Computed values

compound, symmetry, functional, remark, formation enthalpy [eV per atom], observed
WNi₂Si₃, Pmc2₁, BLYP, -, -0.21, -
Ga4AlP4As, I-4m2, mBEEF, doubtful: it includes the strain energy of another functional's geometry, -0.51, -
MgHgZn2Te2Se2, C2, GGA-PBEsol, -, -0.54, -
BaSrPbV₂O₈, R3m, r²SCAN, -, -2.80, -
Lu₂NbVO₈, C2, MS-PBEl, doubtful: it includes the strain energy of another functional's geometry, -2.99, -
BaSr₄Ca, Amm2, PET-OMAD-S (machine-learned potential), -, 0.02, -
AgCu₈, R3̄, GGA-PBEsol, -, 0.05, -
Sc₂ZrO, P6₃/mmc, DFT-LDA, doubtful: it includes the strain energy of another functional's geometry, -1.69, -
BaHfAs₂O₈, P3̄, GGA-PBEsol, -, -2.28, -
Ti₃ZnAl₂, P4/mmm, r²SCAN, -, -0.38, -
CaSbO₄, P1̄, DFT-LDA, doubtful: it includes the strain energy of another functional's geometry, -1.99, -
TiSn₄S₈Se₂, C2/m, r2SCAN+D3(BJ), -, -0.71, -
Ag₄SnSb, P4/mmm, DFT-LDA, doubtful: it includes the strain energy of another functional's geometry, 0.08, -
Ta₄Co₃Ir₃Al₆, Fmm2, r²SCAN, doubtful: it includes the strain energy of another functional's geometry, -0.37, -
ScZrZn₃, Cmcm, PET-OMat-S (machine-learned potential), -, -0.30, -
ilmenite-type ZnTiO₃, -, RPA@r2SCAN, doubtful: it includes the strain energy of another functional's geometry, -2.62, formation enthalpy = -309.1 kcal/mol (298 K)
Ru₂Ir₂CuAl₃, R3̄m, r²SCAN, -, -0.61, -
Cr4GeC2As, P-6m2, GGA-PBEsol, -, -0.16, -
LaYSc2Zn2In2, P-4m2, GGA-PBEsol, -, -0.35, -
YNi₂Al₂, I4/mmm, PET-OMat-S (machine-learned potential), -, -0.60, -
In₄GaAs₄Sb, I4̄m2, DFT-LDA, doubtful: it includes the strain energy of another functional's geometry, -0.19, -
Na5Cl4Br, C2/m, HSE, -, -1.90, -
CoNiIn6, Pmn21, DFT-LDA, doubtful: it includes the strain energy of another functional's geometry, -0.03, -
Mo₃Al₈, C2/m, r2SCAN+SOC, -, -0.38, -